Calculated properties

[DFT (LDA)] CoNiCu3 intermetallic [No. 8]: net magnetic moment μ = 0.30 μB per atom
[HSEsol] gadolinium cobalt boride (GdCo2B2), slab cut parallel to the (101) plane, about 10 Å thick, with Ir for the outermost Co: calculated band gap = 0.00 eV
[DFT-PBEsol] TiRhCoSn intermetallic [No. 216] (remark: not the ground state): K_0 = 188 GPa
[DFT-PBEsol] wurtz-stannite Ag2ZnSiS4: heat of formation = -0.50 eV per atom